According to transition-state theory on r²SCAN+rVV10 (no better than guessing on published processes), the initial uptake of tricarbonyl(trimethylenemethane)ruthenium after the inhibitor acetylacetone (enol) (100 Pa; a full layer wherever it stays) on Cu2O(100) with 5.6 bridging OH per nm² (a model of copper's native oxide) versus amorphous SiO2 with 4.1 OH per nm² (precursor at 10 Pa) (remark: this method missed its lab check on sticking probabilities; first steps on ideal surfaces, not a film's selectivity; one patch of a glass that a learned potential made; the reference surface relaxed to a lower form; the slab has a lower form; this approach missed its lab check on selectivity; uptake on oxidised Cu is rough) has a log₁₀ of the uptake selectivity ratio, oxidized Cu over SiO2, at 150 °C of -19.6.